formula; symmetry; system; theory; average nearest-neighbour interatomic distance [Å]; distance from zirconium to the closest atom in its first coordination shell [Å]; maximum first-shell Zr–neighbour separation r_max [Å]
MnP-type ZrTe; Pnma; +3% shear strain between [010] and [001]; DFT (r2SCAN); 2.885; 2.885; 3.299